tetragonal CdSn$_2$ZnO$_4$ [#99], P = 1.5 GPa; HSE06@PBE; calculated smallest valence-to-conduction band gap at the same k-point: 1.713 eV
anatase HfO$_2$; HSE06@PBE; calculated smallest valence-to-conduction band gap at the same k-point: 6.558 eV; vs experimental value: HfO2 (phase not stated): smallest direct gap = 5.9 eV
monoclinic NaAgIn$_2$S$_4$ [#12], P = 1 GPa; HSE06@PBE; calculated smallest valence-to-conduction band gap at the same k-point: 2.086 eV
LiGePO5 [Pnma]; r2SCAN+D3(BJ)-ATM; calculated smallest valence-to-conduction band gap at the same k-point: 4.477 eV
CuAu-ordered AlGaAs2 [P-4m2]; hybrid DFT (HSE06); calculated smallest valence-to-conduction band gap at the same k-point: 2.094 eV
monoclinic Mg$_2$CdZnO$_4$ [#12], (100) plane strained biaxially by +1%; DFT (LDA); calculated smallest valence-to-conduction band gap at the same k-point: 1.336 eV
orthorhombic KLaTi$_2$O$_6$ [#38]; GW (G0W0 from PBE); calculated smallest valence-to-conduction band gap at the same k-point: 3.898 eV
monoclinic AgSbS$_2$ [#15], +1.5% strain along [001], no Poisson relaxation; PBE0@PBE; calculated smallest valence-to-conduction band gap at the same k-point: 3.010 eV; vs experimental value: unstrained AgSbS2 (miargyrite, C2/c): band gap = 1.7 eV
La2YAlO6 [P4/mmm]; hybrid DFT (HSE06); calculated smallest valence-to-conduction band gap at the same k-point: 3.301 eV
Na₄Ag₄SeSTe₂ [#107], (001) in-plane biaxial strain of +3.6%, no out-of-plane cell relaxation; HSE06@PBE; calculated smallest valence-to-conduction band gap at the same k-point: 0.884 eV
TiSiO4 [Cmmm]; DFT-PBEsol; calculated smallest valence-to-conduction band gap at the same k-point: 1.046 eV
HfSi2O6 [C222], at 8 GPa; HSE06@PBE; calculated smallest valence-to-conduction band gap at the same k-point: 6.943 eV
BiSb3Te6, sheet, +2% biaxial strain in its plane; HSEsol; calculated smallest valence-to-conduction band gap at the same k-point: 1.239 eV
monoclinic MgSnZn$_2$O$_4$ [#8], ε_[001] = +4.5%, uniaxial; HSE06@PBE; calculated smallest valence-to-conduction band gap at the same k-point: 2.852 eV
monoclinic TaNb$_2$VO$_{10}$ [#6], ε_[010] = -1%, uniaxial; PBEsol+U; calculated smallest valence-to-conduction band gap at the same k-point: 1.974 eV
rhombohedral ordered Hf$_{0.4}$Zr$_{0.6}$O$_2$ [#166]; DFT (r2SCAN); calculated smallest valence-to-conduction band gap at the same k-point: 4.192 eV